Formula; Symmetry; Method; Result
orthorhombic CsNaTiSe3; Cmcm; r²SCAN+rVV10; "m_e* along c 0.43 m_e; electron mass parallel to the a-axis 1.0 m_e; m_e* along b 11 m_e"
TlBa2Cu2CmO7; Pmm2; r2SCAN; "electron mass parallel to the a-axis 0.66 m_e; m_e* along c 0.71 m_e"
C12H13Br2N3Pd; P-1; r²SCAN+rVV10; m_e* along b 1.2 m_e
orthorhombic ZnNiVO(PO4)2; Pnma; r²SCAN+U; m_e* along b 3.0 m_e
triclinic C17H15ClO5; P-1; r²SCAN+rVV10; "effective mass m_n* for electrons 5° away from the a axis 2.6 m_e; electron effective mass m_e* at 10° to [011] 5.3 m_e"
La5Y11O24; P1; r2SCAN; "electron effective mass m_e* at 7° to [1−1−1] 0.63 m_e; electron effective mass m_e* at 16° to [101] 0.67 m_e; conduction-band effective mass 19° off the ac-plane normal 0.68 m_e"
monoclinic RbCr2RhO8; C2/m; r2SCAN; "electron mass parallel to the a-axis 0.82 m_e; m_e* along b 0.95 m_e; conduction-band effective mass normal to the (001) plane 37 m_e"
rhombohedral Ba2CaNi3F12; R-3m; r²SCAN+U; m_e* in the ab plane 4.2 m_e
Ba7Ti2Nb4O21; R-3m; r2SCAN; m_e* in the ab plane 1.3 m_e
triclinic BaSr3Co4O12; P1; r²SCAN+U; "effective mass m_n* for electrons 6° away from the a axis 8.9 m_e; electron effective mass m_e* at 10° to [011] 48 m_e"
BaAgScF6; P-31c; r2SCAN; "m_e* in the ab plane 0.64 m_e; m_e* along c 0.71 m_e"
tetragonal Ba2PoO; P4/nmm; r²SCAN+rVV10; "m_e* in the ab plane 0.28 m_e; m_e* along c 0.98 m_e"